Simulation summary

crystal; case; theory; remark; stable charge with the Fermi level at the VBM of ZnO [e]; stable charge with the Fermi level at the CBM of ZnO [e]
V_O near the amorphous-Al2O3/ZnO(11-20) interface; ZnO side of interface 1, depth 2.3 Å, 4 Zn first neighbours; TASK; "one site in one model; shallow levels aren't counted"; 2; 0.00